First-principles data

Q: What does DFT (LDA) give for the (100) surface plane of MgInAl$_2$Si$_2$ (#31) (thickness t = 7.9 Å)?
A: The surface energy per unit area is 0.9 J m⁻².